corundum (alumina), substitutional Mg on the Al site adjacent to a H interstitial, spin magnetic moments of 0 and 1 μB in charge states 0 and -1, respectively, metastable in charge state 0 | DD-r2SCAN (remark: one charge is never the lowest (negative U); one vibration describes it poorly; from an extrapolated curve; such barriers missed their lab check, and real ones can be far lower) | classical electron trapping barrier from configuration-coordinate potential energy curves, defect charge 0 before capture: 0.36 eV | Marcus activation energy for electron capture by the defect in charge state 0: 0.19 eV
4H-silicon carbide in P63mc, substitutional vanadium on the Si site adjacent to a C vacancy defect, at h-C and h-Si lattice sites, total magnetization 1 μB for q = 0 and 0 μB for q = -1 | HISS (remark: the spin is unsure; the carrier changes its orbital on the way; such barriers missed their lab check, and real ones can be far lower) | classical electron trapping barrier from configuration-coordinate potential energy curves, defect charge 0 before capture: 0.43 eV | Marcus activation energy for electron capture by the defect in charge state 0: 0.43 eV | ΔEb for h⁺ capture (Marcus), initial charge state -1: 0.98 eV